Calculated properties

formula & space group & case & theory & remark & result \\
\hline
Li3W2O7 & #36 & wavelength: 633, thickness: 10 & r2SCAN+rVV10, from the optical spectrum & - & intraband plasma frequency 2.61 eV \\
Ni3Ge2 & Pmma & - & r2SCAN & - & shear modulus G 83 GPa; Young's modulus 214 GPa \\
Sr3LaAgMn2O9 & P321 & temperature: 300 & r2SCAN+U & - & four-phonon scattering fraction for heat-carrying modes at room temperature from the Boltzmann transport equation with r2SCAN+U 6.8 %; MFP above which phonons contribute half of κ_L at room temperature from the Boltzmann transport equation with r²SCAN+U 28.0 nm \\
Bi2GaAsTe6 & #156 & (0001) surface & r2SCAN+rVV10 & - & surface energy γ 0.16 J m-2 \\
CoRu2B & #62 & (101) surface & r2SCAN & - & work function φ 4.60 eV \\
MgZr2H6 & #166 & spin-orbit: if heavy & r2SCAN & - & r2SCAN electron-phonon resistivity at room temperature in the lowest-resistivity direction, including any SOC correction 9.87 uOhm cm; ratio of worst-direction to best-direction resistivity in r2SCAN, after any SOC correction 19.79; r2SCAN Ziman electron-phonon resistivity at 77 K, SOC-corrected where applicable 1.61 uOhm cm; relative increase in electron-phonon resistivity with temperature at room temperature in r²SCAN (spin-orbit correction included, if any) 0.430 % per K; Drude relaxation time at room temperature (r2SCAN, with any spin-orbit correction) 20.5 fs; Drude plasma energy at the r2SCAN level, with any correction for the spin-orbit interaction 4.07 eV \\
AlBPN & #160 & - & r2SCAN & - & bulk modulus B_0 176 GPa \\
La2Rh3Al9 & #63 & - & r2SCAN & - & D_calc 5.62 g/cm^3; ΔE vs. competing phases -38 meV/atom; crystal binding energy relative to isolated atoms 4.87 eV per atom; D(E_F) 0.39 per eV per atom \\
ordered CdGeAs1.5P0.5 & #5 & - & r2SCAN+rVV10 & - & ΔH_f -0.14 eV per atom \\
GeAt2 & #164 & - & r2SCAN+rVV10 & - & D_calc 7.21 g/cm^3; ΔE vs. competing phases -42 meV/atom \\
KTmO2 & #194 & - & HSE06 & 4f levels left out & calculated bandgap energy 5.62 eV \\
Cu2MgNb2O8 & #12 & - & r2SCAN+U & - & magnetic moment per atom 0.00 μB per atom \\